First-principles data

R8 germanium (space group R-3) | SCAN | DOS within ~0.2 eV of E$_{F}$: 0.105 states/eV per atom
rhombohedral Sn$_{2}$SSe (space group R-3m) | PET-MAD-S 1.6 (machine-learned potential) | mean atomic volume: 26.0 Å³ per atom
tetragonal Ba$_{2}$YCu$_{3}$O$_{8}$ (space group P4/mmm), biaxial ε$_{∥}$ = -2%, (001) plane | SevenNet-l3i5 (machine-learned potential) | strain-induced change in total energy: 9.079 meV/atom | average in-plane stress (tensile positive): -5.809 GPa
SnSi3 (space group P-3m1), -1.5% biaxial strain in the (10-10) plane | DFT-PBEsol | mean atomic volume: 22.8 Å³ per atom
orthorhombic EuPdAl$_{4}$ (space group Pmma) | PBE+U | max. atomic spin moment m$_{s}$: 6.720 Bohr magnetons
hexagonal CaGa$_{2}$P$_{2}$ (space group P6$_{3}$/mmc), biaxial ε$_{∥}$ = +2.4%, (0001) plane | revPBE (remark: doubtful: the gap is so narrow that the bands may be crossed or inverted) | computed direct band gap: 0.169 eV
PbHgS2 (space group I4/mcm) | hybrid DFT (HSE06) | computed electronic band gap: 0.63 eV
WMo3Te8 (space group Pmm2), +2% uniaxial strain along [001], other dimensions held | rev-vdW-DF2 | computed direct band gap: 0.852 eV